cubic TaC [#225], Sb impurity, chemical-potential range limited by precipitation of the pure elements or by vacancies forming spontaneously, without other compounds as competing phases by PBEsol on r2SCAN geometries (remark: the same calculation in r2SCAN missed its lab check) => equilibrium activation energy of diffusion by Ta vacancies, from its most stable site (Ta-rich) 8.54 eV, equilibrium activation energy of diffusion by Ta vacancies, from its most stable site (C-rich) 8.11 eV
interstitial O near the interface of amorphous Al2O3 on amorphous In3GaZn2O8, 1.3 Å into the amorphous Al2O3 from interface 1, bonded to 2 O at charge +2, bonded to 3 Al at charge -2 by HISS (remark: one site in one model; shallow levels aren't counted; includes a wider rearrangement of the stack; the defect moves or rebonds away from this site; its depth differs with its charge) => stable charge with the Fermi level at the VBM of amorphous In3GaZn2O8 2 e, stable charge with the Fermi level at the CBM of amorphous In3GaZn2O8 -2 e
a-InGaZnO (In:Ga:Zn = 1:4:1), O atom (bonded to 2 Ga and 1 Zn; 3.35 Å from the defect) at interstitial H (charge -1; as H on metal; nearest metals Ga at 1.6 Å, Ga at 1.8 Å, Zn at 2.8 Å, Ga at 3.1 Å and In at 3.2 Å) by HSE06 on r2SCAN geometries (remark: such values missed their lab check; a learned potential made the glass; usually not the lowest form at this charge) => quadrupole coupling C_Q of ¹⁷O 3.77 MHz
a-InGaZnO (In:Ga:Zn = 3:1:1), O atom (bonded to 2 In and 1 Zn; 3.30 Å from the defect) at interstitial H (charge -1; as H on metal; nearest metals In at 1.8 Å, In at 1.9 Å, In at 3.1 Å, In at 3.3 Å and Ga at 3.4 Å) by LAK on r2SCAN geometries (remark: such values missed their lab check; a learned potential made the glass; usually not the lowest form at this charge) => quadrupole coupling C_Q of ¹⁷O 3.09 MHz
wurtzite GaN [#186], Si-Mn pair (SiGa–MnGa), charge 0, Cs symmetry, local vibrational mode: the 6th highest of 8, in a phonon gap by DFT (r2SCAN) => share of the mode's kinetic energy (on the defect's Si) 0.41, share of the mode's kinetic energy (on an N 1.79 Å from the defect's Si) 0.11, share of the mode's kinetic energy (on an N 1.74 Å from the defect's Si) 0.09, share of the mode's kinetic energy (on an N 1.78 Å from the defect's Si, the higher in share of 2 such) 0.04, share of the mode's kinetic energy (on an N 1.78 Å from the defect's Si, the lower in share of 2 such) 0.04, angle of the motion from the c axis (for the defect's Si) 40 degrees
reaction TiCl4(g) + 11/2 SiH4(g) → TiSi2(s) + 1/2 SiCl2(g) + 3 SiH3Cl(g) + 13/2 H2(g) by ωB97M(2) with measured sublimation enthalpies and rev-vdW-DF2's formation energy of the solid (remark: the same calculation in ωB97M-V missed its lab check) => reaction enthalpy at 298 K -0.20 eV
2×1-reconstructed (100) face of silicon with one hydrogen atom chemisorbed on every dimer atom, band of the Si-H stretch of SiH bonded to three Si (one mode per cell) at the reacting site before the step Si-H* + B2H6 → Si-B2H5* + H2, 1.2 nm² surface cell by r2SCAN+rVV10 (remark: not checked against measurements) => infrared intensity (per cell, field normal to the surface) 18 km/mol
α-Al2O3, Zr-Hf pair (ZrAl–HfAl), charge -1, spin 1/2, about C1 symmetry, nucleus: O with 3 Al at 1.83 to 2.12 Å and 1 Hf at 2.12 Å, 3.29 Å from the atom with the most spin by r2SCAN on HSE06 geometries (remark: in a test radical the isotropic part was over 25% off the all-electron value) => isotropic ¹⁷O hyperfine coupling a -9.64 MHz, axial ¹⁷O hyperfine coupling b (A∥ = a + 2b) -4.18 MHz
amorphous carbon-doped silicon oxide (SiCOH) with a methyl/Si molar ratio of unity (represented by Si22C22O33H66), reaction Si-O + CH3OH → Si-OCH3 + H-O of one molecule with one Si-O bond, single site chosen for a low-energy product: bond length 1.63 Å, Si under attack with 4 O neighbors, departing O with 2 Si neighbors and a bond angle of 128° by PBE0-D3(BJ) on r2SCAN+rVV10 geometries (remark: the same calculation in r2SCAN+rVV10 missed its lab check on reaction energies; the glass is a bond-switching model) => reaction energy (from the free gas and the empty glass, negative if favourable) -0.37 eV
reaction Ni(tmeda)(CH3)Cl* → Ni(tmeda)Cl* + CH3* on Ni(111), tmeda: tetramethylethylenediamine by rev-vdW-DF2 (remark: this method puts whole depositions too far uphill) => reaction energy (each species adsorbed separately) -0.91 eV
α-cristobalite SiO2(101) at a hydroxyl coverage of 4.9 nm⁻² (one OH per silanol Si), reaction O-GeH3* + NH3 → O-GeH2(NH2)* + H2 (co-reactant's ligand exchange; following O-H* + Ge2H6 → O-GeH3* + GeH4; the grafted Ge is bonded to one O of the surface; GeH3 = germyl), cell area 1.63 nm² by HSE06-D3(BJ)//r2SCAN+rVV10 (remark: r2SCAN+rVV10 missed its lab check on barriers) => activation barrier (from the adsorbed state) 1.79 eV, transition-state energy (relative to the separated reactants) 1.08 eV, reverse barrier (from the adsorbed products) 1.46 eV
monoclinic ZrO2 [P21/c], Mg on Zr's site, net spin 1 μB at charge -1 and 0 μB at charge -2 by hybrid DFT (HSE06) (remark: one charge is never the lowest (negative U); the host also self-traps holes; such energies were too low in their lab check) => vertical photoionization energy (hole release from charge -1) 2.47 eV